Computed values

Task: estimate the harmonic transition-state theory on optB88-vdW//rev-vdW-DF2 result for splitting of chemisorbed BBB into adsorbed B2 and a boron adatom on Si-terminated NbSi₂(10-12) (remark: the same calculation in rev-vdW-DF2 missed its lab check on barriers; the surface itself rearranges; the saddle has no imaginary mode on a rigid slab).
Answer: log10 of the forward rate constant in s⁻¹ (200 °C) 9.4, log10 of the forward rate constant in s⁻¹ (300 °C) 10.0 and log10 of the forward rate constant in s⁻¹ (400 °C) 10.4

Q: What does r2SCAN-D4/SMD//B3LYP-D4 give for Ge–O bond cleavage in Ge(OH)F₂-OGe(OH)₃ (a cluster model of GeO₂) by HF in aqueous solution (3 additional explicit water molecules, 1 M etchant, associative mechanism) (remark: this method missed its lab check; the change with temperature is unreliable)?
A: The log10 of the Eyring rate per bond in s⁻¹ (80 °C, 1 mol/L of etchant) is 7.0.

Task: estimate the HISS result for the Cl_O defect in a-Ga-Zn-O (Ga/Zn = 2/1) (O site, d(Ga–O) = 1.87, 1.90, 1.94 Å in the defect-free cell) (remark: a learned potential made the glass; not checked against measurements; one site in one model).
Answer: transition level below conduction band (+1/-1) 0.08 eV

Q: What does RPBE ΔSCF on r2SCAN+rVV10 geometries give for an N atom (bonded to 3 Si, and to Ir of the surface) of intact adsorbed trisilylamine on (111) surface of iridium with 25% of its fcc hollows occupied by oxygen in a 2×2 superstructure (at a coverage of 0.98/nm²) (remark: not checked against measurements; at best metastable, as a reacted form is lower)?
A: The core-level N 1s binding-energy shift (relative to N bonded to 3 Si in gaseous SiH3(NSi2H6), after adding the adsorbate-free surface's work function) is -0.34 eV.

Q: What does PBEsol on HSE06 geometries give for the complex formed by a H interstitial defect and B replacing Si in disilicon dinitride oxide (Cmc2₁) (spin-1/2 center with charge -1 and roughly C1 symmetry) (remark: this charge is never the stable one)?
A: The net spin on all the B atoms is 0.00 electrons, the net spin on all the H atoms is 0.82 electrons, the net spin on all the N atoms is 0.10 electrons, the net spin on all the O atoms is 0.07 electrons and the net spin on all the Si atoms is 0.01 electrons.

Task: estimate the ωB97M-V/C-PCM//B3LYP-D4 result for the aqueous cleavage of the Si-N bond of Si(NHSiH3)3-NH2 (a cluster model of silicon nitride) by NH2OH (by its O) (3 additional explicit water molecules, 1 M etchant, associative mechanism) (remark: this method missed its lab check).
Answer: Gibbs energy of the reactant complex relative to the separated reactants (25 °C) 29.4 kJ/mol, Gibbs energy of the first transition state relative to the separated reactants (Si-O forms, 25 °C) 87.0 kJ/mol, Gibbs energy of the intermediate relative to the separated reactants (adduct, 25 °C) 32.1 kJ/mol, Gibbs energy of the second transition state relative to the separated reactants (Si-N breaks, 25 °C) 29.0 kJ/mol and Gibbs energy of the product complex relative to the separated reactants (25 °C) -8.3 kJ/mol

Task: estimate the rev-vdW-DF2 result for AlH3F adsorbed on W(110).
Answer: net Bader charge on the adsorbate -0.45 e, work function change on adsorption (one adsorbate per 1.14 nm²) 0.52 eV and highest harmonic wavenumber of the adsorbate 1617 cm-1

Q: What does rev-vdW-DF2 give for (CH3)2NNH2 adsorbed on Rh(111) (remark: this method missed its lab check on binding energies)?
A: The harmonic free energy of adsorption at 10 Pa (200 °C) is -0.32 eV, the harmonic free energy of adsorption at 10 Pa (300 °C) is -0.05 eV and the harmonic free energy of adsorption at 10 Pa (400 °C) is 0.22 eV.